Simulation summary

Crystal, System, Theory, Remark, Result
oxidation of the Ge-Ge bond in the Ge(SiH3)2(OH)-GeH3 cluster (a model for SiGe) by CH3C(O)OOH in aqueous medium, "3 further explicit waters, etchant at 1 mol/L, one-step oxidation", ωB97M-V/SMD//B3LYP-D4, this method missed its lab check; ωB97M-V's barriers for Ge and SiGe are far above those from measured etch rates, gas-phase electronic part of the Gibbs energy barrier at 25 °C 47.0 kJ/mol; zero-point part of the Gibbs energy barrier at 25 °C 2.2 kJ/mol; thermal enthalpy part of the Gibbs energy barrier at 25 °C -0.8 kJ/mol
"amorphous multicomponent oxide with In, Ga and Zn cations in a mole ratio of 2:1:3", "Zn atom (bonded to 3 O; to 4 O without the defect; 1.44 Å from the defect) at an O vacancy (charge 0; the missing O was bonded to 2 In and 2 Zn; nearest metals Zn at 1.4 Å, In at 1.8 Å, Zn at 1.9 Å, In at 2.5 Å and In at 3.5 Å)", r²SCAN, not checked against measurements; a learned potential made the glass; with the core hole its sign may differ, initial-state Zn 1s binding-energy shift (relative to its element's mean in the defect-free film) 0.81 eV; initial-state Zn 1s binding-energy shift (relative to the same atom without the defect) 0.93 eV